[DFT (r2SCAN)] monoclinic TiTaNb3 (space group C2/m): Ti 3d partial density of states at the Fermi level per eV per Ti atom = 1.57, Ta 5d partial density of states at the Fermi level per eV per Ta atom = 1.09, Nb 4d partial density of states at the Fermi level per eV per Nb atom = 1.12
[DFT (r2SCAN)] Ta2Pd6Pt (space group C2/m): Ta 5d partial density of states at the Fermi level per eV per Ta atom = 0.81, Pd 4d partial density of states at the Fermi level per eV per Pd atom = 0.26, Pt 5d partial density of states at the Fermi level per eV per Pt atom = 0.27
[r²SCAN+rVV10] monoclinic Pb2Sn3Se6 (space group C2/m): Pb 6s partial density of states at the Fermi level per eV per Pb atom = 0.015, Pb 6p partial density of states at the Fermi level per eV per Pb atom = 0.056, Sn 5s partial density of states at the Fermi level per eV per Sn atom = 0.14, Sn 5p partial density of states at the Fermi level per eV per Sn atom = 0.018, Se 4p partial density of states at the Fermi level per eV per Se atom = 0.16
[DFT (r2SCAN)] tetragonal CuAg2Au (space group I4/mmm): Cu 3d partial density of states at the Fermi level per eV per Cu atom = 0.094, Ag 4d partial density of states at the Fermi level per eV per Ag atom = 0.044, Au 5d partial density of states at the Fermi level per eV per Au atom = 0.068
[r²SCAN+U+rVV10] monoclinic NiPd2I6 (space group C2/m): Ni 3d partial density of states at the Fermi level per eV per Ni atom = 0.029, Pd 4d partial density of states at the Fermi level per eV per Pd atom = 0.080, I 5p partial density of states at the Fermi level per eV per I atom = 0.088
[DFT (r2SCAN)] tetragonal SrRuPdSn2 (space group P4/nmm): Sr 4d partial density of states at the Fermi level per eV per Sr atom = 0.34, Ru 4d partial density of states at the Fermi level per eV per Ru atom = 0.89, Pd 4d partial density of states at the Fermi level per eV per Pd atom = 0.26, Sn 5s partial density of states at the Fermi level per eV per Sn atom = 0.059, Sn 5p partial density of states at the Fermi level per eV per Sn atom = 0.45
[DFT (r2SCAN)] orthorhombic MoIr5 (space group Cmmm): Mo 4d partial density of states at the Fermi level per eV per Mo atom = 0.72, Ir 5d partial density of states at the Fermi level per eV per Ir atom = 0.59
[DFT (r2SCAN)] tetragonal Pd5CuZn4 (space group P4/mmm): Pd 4d partial density of states at the Fermi level per eV per Pd atom = 0.18, Cu 3d partial density of states at the Fermi level per eV per Cu atom = 0.10, Zn 3d partial density of states at the Fermi level per eV per Zn atom = 0.006